Simulation summary

Crystal  Space group  System  Functional  Remark  Result
α-quartz SiO2  P3221  Ge on Si's site next to S on O's site, charge -1, spin 1/2, about C1 symmetry, nucleus: Si with 4 O at 1.58 to 1.63 Å, 3.22 Å from the atom with the most spin  HSE06  a lower, rearranged state exists; the isotropic part lacks core polarization  weakest principal silicon-29 hyperfine coupling -15.5 MHz; ²⁹Si A-tensor principal component of second-largest magnitude -15.6 MHz; largest-magnitude principal component of A(²⁹Si) -18.1 MHz
rock salt GaN with Be on 4.17% of the cation sites and Si on 4.17% of the cation sites  -  stress-free, one quasi-random Ga44Be2Si2N48 cell  PBEsol  not checked against measurements  a 4.206 angstrom
HZO (HfZrO4)  Pc  (La_Hf–W_Hf) defect complex, polar orthorhombic phase, Hf and Zr in alternate (001) planes, charge -2, spin 3/2, about C1 symmetry, nucleus: Hf with 7 O at 2.03 to 2.28 Å, 3.78 Å from the atom with the most spin  HSE06  hardly checked against measurements for such a metal; the isotropic part lacks core polarization  isotropic hyperfine coupling constant of ¹⁷⁷Hf 1.74 MHz; axial part (A∥ − A_iso)/2 of the ¹⁷⁷Hf hyperfine tensor -0.12 MHz
a-InZnO (In:Zn = 1:5)  -  Zn atom (bonded to 4 O; 2.68 Å from the defect) at an O vacancy holding two H (charge 0; as two H on metals; the missing O was bonded to 4 Zn; nearest metals Zn at 1.9 Å, Zn at 1.9 Å, Zn at 2.3 Å, Zn at 2.4 Å and Zn at 3.1 Å)  LAK on r2SCAN geometries  such values missed their lab check; a learned potential made the glass  ⁶⁷Zn quadrupole coupling constant (C_Q) 27.2 MHz
adsorbate-free Cu(100) surface  -  ordered monolayer of the amine C6H7N (R-NH2 → RNH2*, R = phenyl), areal density 3.94 nm⁻², 2-molecule supercell  optB88-vdW on rev-vdW-DF2 geometries  not checked against measurements; not every molecule is bonded to the surface  energy of reaction per attached molecule starting from the unfunctionalised substrate and the gas (negative if downhill) -1.08 eV
hexagonal molybdenum monocarbide (MoC)  P-6m2  Ni_Mo defect, chemical potentials bounded by the elemental phases or spontaneous vacancy formation, competing compounds not considered  RPBE on r2SCAN geometries  not checked against measurements  solution energy of Ni under Mo-rich conditions, relative to bulk Ni 2.90 eV; solution energy of Ni under C-rich conditions, relative to bulk Ni 2.53 eV
gaseous PH2(SMe)  -  name: (methanethiolato)phosphine  binary-encounter-Bethe (BEB) theory on Hartree-Fock orbitals with an ωB97M-V threshold  this method missed its lab check  peak electron-impact total ionization cross section (TICS) 11.0 Å²
hydrogen interstitial (H_i) in amorphous In-Mg oxide with In:Mg = 5:1  -  -  HISS  a learned potential made the glass; not checked against measurements; leaves out levels buried in the valence band; some of its traps are shallow in r2SCAN, and may ionise in a larger cell  standard deviation over sites of the occupied Kohn-Sham defect level, charge -1, hydroxyl beside two trapped electrons 0.49 eV
reaction Rh(acac)(CO)2* → Rh(CH3C(O)CHC(CH2)O)(CO)2* + H* on Rh(211) precovered with 7.9 NH per nm²  -  1.78 nm² cell, acac: acetylacetonate  rev-vdW-DF2  this method missed its lab check on clean surfaces' barriers; it binds differently on the clean surface  difference in gas-referenced transition-state energy between the covered and clean surfaces (covered − clean) 3.22 eV
cubic indium phosphide (InP)  F-43m  H interstitial at the In-core 30° Shockley partial dislocation, Burgers vector 1/6⟨112⟩, line along ⟨110⟩, glide plane (111), core structure: glide set, with its core atoms paired along the line, one defect per 16.7 Å of line  r2SCAN  -  d_NN(H) at the dislocation core, q = +1 1.86 angstrom; Löwdin charge on H at the dislocation core in charge state +1 -0.18 e; distance of the lowest-energy site from the dislocation core centre, charge state +1 0.8 angstrom; excess Voronoi volume, in the undecorated dislocation core, of the lowest-energy site for defect charge +1 1.3 %
H2 adsorbed on Al-terminated Al3Ta(110) precovered with 3.6 N(CH3)2 per nm²  -  1.4 nm² cell  rev-vdW-DF2  this method missed its lab check on clean surfaces  E_ad (negative = bound) -0.08 eV; weakening of adsorption relative to the clean surface (positive if weaker) -0.02 eV
an intermediate of the gas-phase ligand exchange Al(C2H5)F2 + Zn(C2H5)2 → Al(C2H5)2F + Zn(C2H5)F  -  singlet, with both the old and the new bonds  ωB97X-D3(BJ)  -  r_Zn–F (bond formed during the reaction) 2.13 angstrom; Mayer bond order of the new Zn–F bond made by the reaction 0.23
short-circuited Hf(0001)/wurtzite Al0.75Y0.25N(0001)/Hf(0001) capacitor  -  N = 8 cation planes, ordered zigzag-chain alloy, hcp Hf electrodes strained to the film, single domain, planes counted starting at the tail-side interface of P  r2SCAN+rVV10  not checked against measurements; the electrode is strained by up to 5.0%; an interface reacted  average atoms-in-molecules (AIM) charge per cation in cation layer 7 2.25 e; average atoms-in-molecules (AIM) charge per cation in cation layer 8 1.10 e
the reaction AlH3(N(CH3)3)* → AlH3* + N(CH3)3* on Al/Rh-terminated RhAl(110) precovered with 5.9 Cl per nm²  -  1.01 nm² cell  harmonic transition-state theory on RPBE//rev-vdW-DF2  the barrier may be too high, as the path starts above the reactants' lowest state; only an estimate, as no saddle converged; may be too fast, as any rise to the separated fragments isn't counted  log10(s_r) at 300 °C, with s_r the reactive sticking coefficient without blocking by the layer -0.7
aqueous cleavage of the Si-O bond of Si(OH)2-O in the ring Si(OH)2O(SiH2O) (a cluster model of strained SiO2) by OH⁻ with N(CH3)4⁺  -  microsolvated by 3 additional H2O, c(preassociated etchant) = 1 mol/L, associative path  ωB97M-V/SMD//B3LYP-D4  this method missed its lab check  G_rel of the reactant complex (RC) at 25 °C, with the infinitely separated reactants set to zero -35.3 kJ/mol; free energy of activation from the separated reactants to the first transition state at 25 °C (Si–O bond formation with 2 hydrogen transfers) 2.0 kJ/mol; Gibbs free energy of the intermediate (adduct) relative to the separated reactants at 25 °C -59.0 kJ/mol; ΔG of TS2 vs. separated reactants (Si–O cleavage, 25 °C) -50.7 kJ/mol; Gibbs free energy of the product complex relative to the separated reactants at 25 °C -124.3 kJ/mol
hydroxylated (-111) face of monoclinic-phase HfO2 with singly coordinated OH at 2.3 nm⁻² and bridging OH at 2.3 nm⁻²  -  band of the S-O stretch of O bonded to S (one mode per cell) at the reacting site after the step OH* + MeSO3H → O3SMe* + H2O, lateral cell size 1.3 nm²  PBEsol  not checked against measurements; the product may have lower forms  IR band intensity per simulation cell (electric field along the surface normal) 32 km/mol
hexagonal tantalum disilicide (TaSi2)  P6222  freestanding 1.61 nm thick membrane with (10-10) surface orientation, made, 23 atomic layers, symmetric Si termination, as-cut d_12 = 0.66 Å to the subsurface Si layer, T = 300 K, I ∥ [1-210]  PBEsol + non-self-consistent spin-orbit coupling on rescaled r2SCAN geometries  not checked against measurements  ballistic electrical conductance per unit transverse length 4.55 G₀/nm; conductance per unit cross-section in the ballistic limit 0.220 ×10¹⁵ S/m²; (G_bal/A)/(G_bal/A)_bulk 0.590; relative conductivity σ/σ_bulk (constant-τ approximation, same τ for both) 0.327
reaction 3 Al(CH3CH(CH2)CH3)3(g) + Cu(acac)2(g) → CuAl(s) + 2 Al(CH3CH(CH2)CH3)2(acac)(g) + 5 CH3C(CH2)CH3(g) + 5/2 H2(g)  -  acac: acetylacetonate  ωB97M(2) with measured sublimation enthalpies and rev-vdW-DF2's formation energy of the solid  the same calculation in ωB97M-V missed its lab check  ΔH_r at 298 K -2.27 eV
amorphous In-Ga-Zn-O (In:Ga:Zn = 2:1:3)  -  O atom (bonded to 2 In and 2 Zn; 2.52 Å from the defect) at an O vacancy holding two H (charge 0; as two H on metals; the missing O was bonded to 3 In and 1 Zn; nearest metals In at 2.0 Å, Zn at 2.3 Å, In at 2.5 Å, In at 2.5 Å and Zn at 2.6 Å)  LAK on r2SCAN geometries  such values missed their lab check; a learned potential made the glass  ¹⁷O quadrupole coupling constant (C_Q) -1.95 MHz
Rh_i in amorphous HfAl2O5  -  charge q = -1, E_F − E_VBM = E_g/2, mean of the per-cell minimum-energy sites  DD-PBE0 on r2SCAN geometries  not checked against measurements; a learned potential made the glass; the glass settled further in some cells  solution energy relative to a free Rh atom -0.64 eV
an α-In2Se3-type monolayer of Al2Se2Te (Se-Al-Se-Al-Te from the bottom)  -  relaxed from a polar start, fourfold metal below and sixfold above  PBEsol  not checked against measurements  a 3.861 angstrom; thickness measured from the bottom atomic plane to the top atomic plane 6.37 angstrom; height of the central anion above the average metal height 0.405 angstrom; OOP 2D polarization (positive when pointing up) -12.62 pC/m; electrostatic potential difference (top vacuum minus bottom vacuum) -1.425 V
M-phase (P21/c) ZrO2 (001) film with 6 layers of metal ions and vacuum on both sides  -  dopants in the second cation layer: 2 Y for Zr and 1 O vacancy in a bare 2×1 cell of 54 Å²  r2SCAN+rVV10  this method missed its lab check; includes a lasting rearrangement of the host; the doped film is only metastable with the dopants in the middle  energy of segregation from the film centre (negative if exothermic) -0.524 eV per Y
amorphous In-Ga-Zn-O (In:Ga:Zn = 3:1:1)  -  In atom (bonded to 6 O; 3.81 Å from the defect) at an O vacancy with one H 4.0 Å away (charge -1; as H on metal; the missing O was bonded to 2 In and 2 Zn; the metals nearest to the vacant site are Ga at 1.6 Å, In at 1.6 Å, Zn at 2.1 Å, Ga at 3.2 Å and Zn at 3.4 Å)  LAK on r2SCAN geometries  such values missed their lab check, which had only other elements; a learned potential made the glass; it may ionize in a larger cell; metals trap two of the electrons, and in HSE06 such forms are almost never as stable as charge +1  indium-115 quadrupolar coupling C_Q 161 MHz
tetragonal AlGaSb2  P-4m2  Zr_Ga defect, chemically ordered alloy, elemental reservoirs (Δμ_i = 0 for all species)  HSE06  a hybrid suits this metal reservoir poorly; not checked against measurements  formation energy ΔE_f with the Fermi level at the center of the bandgap 1.24 eV; most stable charge state with the Fermi level at midgap 1 e; charge-state +1 formation energy (E_F at the VB maximum) 0.69 eV; charge-state 0 formation energy (E_F at the VB maximum) 1.27 eV
freestanding AlN thin film with (0001) orientation and 7 cation layers derived from the wurtzite structure (P63mc)  -  2×2 cell, 3 pairs of OH⁻ (+ face) and H⁺ (− face), 1 Al → La per 33 Å² cell, dopants mid-film in the middle layers  r2SCAN+rVV10  not checked against measurements; sensitive to the arrangement of H; its sign can depend on which middle layer the dopants took  change in the vacuum level difference across the slab relative to the undoped slab (positively polarised face minus negatively polarised face) -0.24 eV
bare Mo(110) slab  -  Co atom (in C11H10Co2O5; bonded to 4 C and Co, and to 2 Mo of the surface) of the adsorbed product of the step CCTBA → CO* + C11H10Co2O5* (CCTBA dissociates at its Co-C bond), at a coverage of 0.89/nm²  RPBE ΔSCF on r2SCAN+rVV10 geometries  its lab check passed, but had no case like this; its calibration, in a metal, may not carry over; the product may have lower forms; less sure for a transition metal in a compound  Co 2p3/2 BE (vs. E_F, one-point calibration to experiment) 779.01 eV
amorphous In-Ga-Zn oxide (In:Ga:Zn = 2:3:1)  -  O atom (bonded to 3 In and 1 Ga; 2.91 Å from the defect) at an O vacancy (charge 0; the missing O was bonded to 1 In and 2 Ga; nearest metals In at 1.6 Å, Ga at 1.8 Å, Ga at 2.1 Å, In at 2.9 Å and In at 3.6 Å)  LAK on r2SCAN geometries  such values missed their lab check; a learned potential made the glass  ¹⁷O quadrupole coupling constant (C_Q) 1.70 MHz
exchange reaction SiHCl3(g) + Ga(CH3)3(g) → SiCl3CH3(g) + GaH(CH3)2(g)  -  -  transition-state theory with Eckart tunneling on r2SCAN-D4//ωB97X-D3(BJ)  not checked against measurements  decadic logarithm of the reaction rate constant in cm³ per molecule per second at 100 °C in the high-pressure limit -27.5; decadic logarithm of the reaction rate constant in cm³ per molecule per second at 200 °C in the high-pressure limit -24.9; decadic logarithm of the reaction rate constant in cm³ per molecule per second at 300 °C in the high-pressure limit -23.2; decadic logarithm of the reaction rate constant in cm³ per molecule per second at 400 °C in the high-pressure limit -22.0
m-zirconium dioxide  -  (Cl_O–La_Zr) defect complex, charge -1, spin 1/2, on the O site with 3 Zr at a mean 2.09 Å, about C1 symmetry, nucleus: Zr with 6 O at 2.05 to 2.30 Å and 1 Cl at 2.49 Å, with the most spin  DD-PBE0 on HSE06 geometries  hardly checked against measurements for such a metal; much of the isotropic part may be the PAW potential's error; the isotropic part is numerically unsure by about 3 MHz; the orbital term is left out, and may be large; the isotropic part lacks core polarization  ⁹¹Zr isotropic hyperfine coupling constant 67.3 MHz
amorphous In-Ga-Zn-O (In:Ga:Zn = 4:1:1)  -  O atom (bonded to 2 In and 1 Ga at 1.89 to 2.10 Å), pristine, quenched model 6  r2SCAN  such values missed their lab check; a learned potential made the glass  ¹⁷O quadrupole coupling constant (C_Q) 2.42 MHz; quadrupolar asymmetry 0.60
the first transition state in the aqueous cleavage of the Ge-O bond of Ge(OH)3-OGe(OH)3 (a cluster model of GeO2) by F⁻  -  4 further explicit waters, etchant at 1 mol/L, associative path; at this point: Ge-F forms  B3LYP-D4/C-PCM  -  Ge(central)–O(leaving) bond length 1.778 angstrom; imaginary frequency (absolute value) 101 cm^-1; Ge···F distance for the bond being formed 2.311 angstrom; ∠(incoming group···central atom–leaving group) 83 °
the gas-phase protolysis Ta((CH3)3CN)(N(CH3)2)3 + N2H4 → Ta((CH3)3CN)(N(CH3)2)2(NH2NH) + HN(CH3)2  -  -  transition-state theory with Eckart tunneling on ωB97M-V//ωB97X-D3(BJ)  this method missed its lab check on rates  decadic logarithm of the reaction rate constant in cm³ per molecule per second at 100 °C in the high-pressure limit -16.5; decadic logarithm of the reaction rate constant in cm³ per molecule per second at 200 °C in the high-pressure limit -16.3; decadic logarithm of the reaction rate constant in cm³ per molecule per second at 300 °C in the high-pressure limit -16.1; decadic logarithm of the reaction rate constant in cm³ per molecule per second at 400 °C in the high-pressure limit -15.9